Calculated properties

formula & symmetry & system & method & remark & result \\
\hline
amorphous oxide with a metal composition of In:Ga:Zn = 1:2:1 & - & O atom (bonded to 1 Ga and 2 Zn; 2.92 Å from the defect) at an O vacancy with one H 3.5 Å away (charge -1; as H on metal; the missing O was bonded to 1 In and 2 Ga; the metals nearest to the vacant site are In at 1.5 Å, Ga at 1.7 Å, In at 2.6 Å, Ga at 2.9 Å and Ga at 3.2 Å) & LAK on r²SCAN geometries & such values missed their lab check; a learned potential made the glass; metals trap two of the electrons, and in HSE06 such forms are almost never as stable as charge +1; the sign means little, as η is near 1 & oxygen-17 quadrupolar coupling C_Q 3.98 MHz \\
an extra S atom in amorphous Ti42Si8N50 & - & in one cell, at the most stable site, with nearby atoms Si 2.19, Ti 2.31, Ti 2.56 Å away & DFT (r2SCAN) & a most stable site has a host atom moved to another place, and a lower one may have been missed; a learned potential made the glass & S net atomic charge (Bader partitioning) -1.16 e; est. partial vol. of S 4.5 Å^3; maximum host-atom displacement (Si atom) 3.01 angstrom \\
polar o-phase of ZrO$_{2}$ (Pca2₁) & - & (101) film at -3% biaxial strain, uniform polarization reversal with oxygen crossing the cation planes, through Pbcm & r²SCAN+rVV10 & - & average anion displacement during polarization switching, measured against the cations 0.645 angstrom; effective charge of an anion over its travel -2.01 e \\
rutile GeO$_{2}$ & - & S hopping between interstitial positions, path: the lowest for long-range travel along one line, charge 0 & DFT (r2SCAN) & not checked against measurements & diffusion energy barrier 0.80 eV \\
clean AlAs(110) & - & reaction PH2C(CH3)3(g) → PHC(CH3)3* + H* (dissociative adsorption; PHC(CH3)3 goes to the Al atom and H to the As atom) at two bonded surface atoms (bare Al and bare As), 1.36 nm² cell & transition-state theory on RPBE//r²SCAN+rVV10 & r2SCAN+rVV10 missed its lab check on barriers & lg(k/s⁻¹) for passage over the barrier from the adsorbed state at 400 °C 3.3; lg(k/s⁻¹) for passage over the barrier from the adsorbed state at 550 °C 5.1; lg(k/s⁻¹) for passage over the barrier from the adsorbed state at 700 °C 6.3 \\
amorphous oxide with a metal composition of In:Ga:Zn = 1:3:6 & - & O atom (bonded to 1 Ga and 2 Zn; 2.96 Å from the defect) at interstitial H (charge -1; as a hydroxyl; nearest metals Zn at 2.6 Å, Zn at 2.6 Å, Zn at 2.6 Å, Ga at 2.6 Å and Zn at 2.8 Å) & LAK on r²SCAN geometries & such values missed their lab check; a learned potential made the glass; it may ionize in a larger cell; metals trap two of the electrons, and in HSE06 such forms are almost never as stable as charge +1; includes a lasting rearrangement of the glass & oxygen-17 quadrupolar coupling C_Q 4.31 MHz \\
β-Si3N4(0001) with 6.0 OH and 6.0 NH per nm² & - & one impact of a neutral 25 eV Ar atom, incident along the normal, on a line that passes 1.51 Å from H 1.1 Å above the top and 0.44 Å from H 0.5 Å above the top, slab at 0 K, at the moment of the greatest force on the projectile & RPBE on r²SCAN geometries & not checked against measurements; one trajectory, not a mean & system potential energy measured from that of the unperturbed target and the free projectile 10.42 eV \\
the gas-phase abstraction CoH(PF3)4 + CH3 → Co(PF3)4 + CH4 & - & - & ωB97X-D3(BJ) & - & reacting Co-H bond length in reactant 1 1.48 angstrom; Co-H Mayer BO (reacting bond, reactant 1) 0.64; Hirshfeld stockholder charge of the first reactant's cobalt atom -0.29 e \\
the reaction NiCl2(g) + HCOOH(g) → Ni(s) + CO2(g) + 2 HCl(g) & - & - & ωB97M-V with measured sublimation enthalpies & this method missed its lab check & ΔH$_{rxn}$(298 K) -1.32 eV \\
Rh & Fm$\bar{3}$m & 2D triangular Rh clusters (N = 15 atoms) adsorbed on the (111) facet, unreconstructed, one layer high on the crystal's own sites, 6×6 cell, one bounded by A steps (square microfacets) and one by B steps (triangular microfacets) & r²SCAN+rVV10 on rescaled PBEsol geometries & not checked against measurements; run without spin, though the metal is nearly magnetic; includes the corners and the periodic images & energy of the A-step island relative to the B-step island 715 meV; [E(A-step island) − E(B-step island)]/(perimeter in atomic spacings) 43.5 meV \\
SiO$_{2}$(101) (α-cristobalite, 4.9 single silanols/nm²) & - & band of the O-H stretch of hydrogen-bonded OH bonded to Si (the higher in wavenumber of 2 such; one mode per cell) at the reacting site after the step O-H* + SiMe3(NEt2) → O-SiMe2(NEt2)* + CH4, 1.6 nm² cell & r²SCAN+rVV10 & such values missed their lab check in r2SCAN+rVV10; the product may have lower forms; rough for a hydrogen-bonded group & anharmonic wavenumber estimated from a Morse potential 3342 1/cm \\
isolated neutral Lu–Ta diatomic system & - & lowest electronic state found, spin-unrestricted & scalar-relativistic r²SCAN & - & ⟨S²⟩(R = 0.4 Å) 0.25; ⟨S²⟩(R = 0.45 Å) 1.03; ⟨S²⟩(R = 0.5 Å) 0.00; ⟨S²⟩(R = 0.6 Å) 0.97; ⟨S²⟩(R = 0.7 Å) 0.00; ⟨S²⟩(R = 0.8 Å) 2.01 \\
zinc-blende InP & - & C-H pair (C$_{\mathrm{P}}$–H$_{\mathrm{i}}$), charge 0, atom: P with 4 In at 2.50 to 2.59 Å, 3.6 Å from the defect & r²SCAN ΔSCF & such values missed their lab check, which had only other elements; one k-point can split like atoms by about 0.3 eV & ΔE$_{B}$(P 2p) relative to the perfect crystal 0.20 eV; P 2p initial-state CLS vs. defect-free bulk 0.21 eV; final-state contribution to the P 2p core-level shift relative to the perfect crystal -0.01 eV \\
amorphous In-Ga-Zn oxide (In:Ga:Zn = 5:1:3) & - & metal with a share of the trapped electrons at interstitial H (charge -1; with two electrons trapped on metals) & DFT (r2SCAN) & such values missed their lab check, which had only other elements; a learned potential made the glass; most sites may ionize in a larger cell; some sites aren't minima in HSE06; most sites include a lasting rearrangement of the glass; most sites are probably less stable than at charge +1 & mean abs(C_Q) of ¹¹⁵In over 32 sites where the atom is In 233 MHz; ¹¹⁵In C_Q magnitude (min. of 32 In sites) 77 MHz; max. absolute ¹¹⁵In QCC (C_Q, 32 In sites) 422 MHz; spread (1 s.d.) in the absolute value of the nuclear quadrupole coupling constant C_Q of ¹¹⁵In among 32 sites where the atom is indium 83 MHz; mean absolute ¹¹⁵In NQCC (C_Q) for the 8 sites with 3 O in the first coordination shell 314 MHz; mean absolute ¹¹⁵In NQCC (C_Q) for the 17 sites with 4 O in the first coordination shell 209 MHz \\
pristine W(110) & - & C atom (bonded to 3 H and Ga) of intact adsorbed GaMe3, coverage 0.88 per nm² & RPBE ΔSCF on r²SCAN+rVV10 geometries & not checked against measurements; at best metastable, as a reacted form is lower & chemical shift ΔE$_{b}$ of the C 1s core level, vacuum-referenced by adding the adsorbate-free surface's work function, relative to C bound to 3 H and Ga in an isolated Ga(CH3)3 molecule -1.46 eV \\
non-crystalline In-Zn oxide of metal composition In:Zn = 1:2 & - & O atom (bonded to 3 In and 1 Zn; 3.96 Å from the defect) at an O vacancy holding one H (charge -1; as H on metal; the missing O was bonded to 4 Zn; nearest metals Zn at 1.8 Å, Zn at 1.8 Å, Zn at 2.0 Å, Zn at 2.1 Å and Zn at 2.9 Å) & HSE06 on r²SCAN geometries & such values missed their lab check; a learned potential made the glass; it may ionize in a larger cell; metals trap two of the electrons, and in HSE06 such forms are almost never as stable as charge +1 & oxygen-17 quadrupolar coupling C_Q -2.03 MHz \\
ReCl$_{5}$···(CH$_{3}$)$_{3}$CNH$_{2}$ reactant complex on the gas-phase protonolysis pathway to Re((CH$_{3}$)$_{3}$CNH)Cl$_{4}$ + HCl & - & triplet & PBE0-D3(BJ)//ωB97X-D3(BJ) (ωB97X-V for some structures) & not checked against measurements; strong spin-orbit coupling is left out & H(298 K) − ΣH(free reactants, 298 K) -125.7 kJ mol⁻¹ \\
aqueous-phase silicon–nitrogen bond hydrolysis assisted by NH$_{3}$ in silicon nitride modeled as the Si(NH$_{2}$)$_{2}$(OH)-NH$_{2}$ cluster & - & 3 further explicit waters, etchant at 1 mol/L, direct path with no adduct & LC-ωPBE-D3(BJ)/SMD//B3LYP-D4 & this method missed its lab check & Gibbs energy change ΔG for forming the prereaction complex from the separated reactants at 25 °C 16.1 kJ mol⁻¹; relative free energy of the TS (Si-O formation, Si-N cleavage and H transfer, separated reactants = 0, 25 °C) 58.1 kJ mol⁻¹; Gibbs free energy of the product complex relative to the separated reactants at 25 °C -35.8 kJ mol⁻¹ \\
amorphous Ga-Zn oxide (Ga:Zn = 1:2) & - & Ga atom (neighbours O at 1.75, 1.78 and 1.80 Å; nearest metal Zn at 3.12 Å; 2.46 Å from the defect) at an O vacancy (charge +2; the missing O was bonded to 1 Ga and 2 Zn; nearest metals Zn at 2.1 Å, Zn at 2.1 Å, Ga at 2.5 Å, Zn at 2.9 Å and Zn at 3.3 Å) & LAK on r²SCAN geometries & such values missed their lab check; a learned potential made the glass; includes a lasting rearrangement of the glass & ⁷¹Ga quadrupole coupling constant (C_Q) 64.6 MHz; asymmetry parameter of the nuclear quadrupole interaction 0.25 \\
wurtzite AlN with 16.7% Mg and 16.7% Hf on the cation sublattice & - & (0001) film at -1% biaxial strain, one quasi-random Al32Mg8Hf8N48 cell, uniform polarization reversal through the layered hexagonal structure & HSE06 on r²SCAN+rVV10 geometries & not checked against measurements & activation barrier for ferroelectric switching 325.9 meV per formula unit \\
Ti at the Cu(111)/B1-TaN(111) CSL interface (Ta termination) & - & one solute atom per 0.72 nm², matched at 13:9 surface cells, rotated by 13.9°, TaN strained by -2.3% and -2.3% & DFT (r2SCAN) & this method missed its lab check; an idealized interface, with no sites tried inside the TaN; the partner has distorted; the conductor would break within itself first & solute-induced change in the work of separation per solute atom in the Rice-Wang model, solute on the TaN side after fracture (negative = embrittling) 0.01 eV; change in Griffith work of interfacial separation due to the solute, per unit area, solute on the TaN free surface after cleavage 0.00 J/m^2 \\
BAs (F-43m) with Be on 3.12% of the B sites (1.1×10²¹ cm⁻³) & - & periodic array of neutral dopants, at the undoped r2SCAN lattice, no spin-orbit coupling & LAK on r²SCAN geometries & not checked against measurements & Fermi level position below the VBM in a rigid-band model of the undoped host with the same number of holes 0.386 eV; rigid-band DOS at E$_{F}$ of the host at the same p-type carrier concentration 4.8e+21 per eV per cm³ \\
amorphous Ga-Zn oxide (Ga:Zn = 1:1) & - & O atom (bonded to 2 Ga and 2 Zn at 1.92 to 2.14 Å) (the higher in coupling of 2 such), defect-free, quenched sample 4 & r²SCAN with semicore states & such values missed their lab check; a learned potential made the glass & oxygen-17 quadrupolar coupling C_Q 3.16 MHz \\
the sublimation Mn2(C4H14NSi2)4(s) → Mn2(C4H14NSi2)4(g) (C4H14NSi2 has SMILES C[SiH](C)[N-][SiH](C)C) & - & molecular crystal, space group P-1, 1 formula unit per primitive cell & r²SCAN+rVV10//rev-vdW-DF2 & the same calculation in rev-vdW-DF2 missed its lab check on differences between like compounds; the crystal's bond lengths may be wrong, to judge by measurements & Δ$_{sub}$H at 298 K 165.9 kJ mol⁻¹ \\